diamond cubic silicon (Fd-3m), Ge at a substitutional site next to Te at a substitutional site (GeSi–TeSi), net spin 1 μB at charge +1 and 0 μB at charge 0 / DD-r2SCAN (remark: depends on the cell's size) / (0/+) defect level above the top of the valence band 0.98 eV / (0/+) defect level below the bottom of the conduction band 0.17 eV
α-cristobalite SiO2(101) with 4.9 single silanols per nm², reaction O-Si(OMe)3* + H2O → O-Si(OH)(OMe)2* + MeOH (co-reactant's ligand exchange; following O-H* + Si(OMe)4 → O-Si(OMe)3* + MeOH; the grafted Si is bonded to one O of the surface), 1.63 nm² cell / HSE06-D3(BJ)//r2SCAN+rVV10 / calculated energy gap of the unreacted thin slab including surface states 7.29 eV / highest occupied level of the slab relative to the vacuum level before the reaction -8.21 eV / lowest unoccupied energy level of the starting slab with respect to vacuum -0.92 eV / calculated electronic gap of the thin slab model with its surface states following the reaction and release of any volatile product 7.28 eV / energy of the slab's highest occupied state with respect to vacuum after reaction and desorption of any gaseous byproduct -8.40 eV / E_LUMO of the reacted slab vs. vacuum (any gas-phase product removed) -1.12 eV